First-principles data

With r2SCAN, we obtain for the (0001) surface of MgCd7O8 in P-6m2 a surface energy σ of 0.64 J/m^2.